Calculated properties

clean (010) face of orthorhombic NiSi (Pnma, shortest axis b), surface Ni atom (bonded to 4 Si, and to O of the adsorbate; 0.1 Å above the adsorbate-free surface's top heavy atom) beside intact adsorbed CF3COOH, coverage = 0.89/nm2 by PBEsol ΔSCF on r2SCAN+rVV10 geometries (remark: its lab check passed, but had no case like this; the thin slab distorts; the surface is metastable, as it has a lower form; its calibration, in a metal, may not carry over; at best metastable, as a reacted form is lower) -> core-level Ni 2p3/2 binding energy (from the Fermi level, calibrated to one measured line) 852.73 eV
NiAl(110) (clean surface), surface Ni atom (bonded to 6 Al and 4 Ni, and to Cl of the adsorbate; 0.1 Å below the adsorbate-free surface's top heavy atom) beside reacted GaCl3 (split into Cl2Ga (on Al and Ni) and Cl (on Al and Ni)), coverage = 1.08/nm2 by PBEsol ΔSCF on r2SCAN+rVV10 geometries (remark: its lab check passed, but had no case like this; other products may be lower) -> core-level Ni 2p3/2 binding energy (from the Fermi level, calibrated to one measured line) 852.43 eV, core-level Ni 2p3/2 binding-energy shift (relative to the substrate's own line) -0.44 eV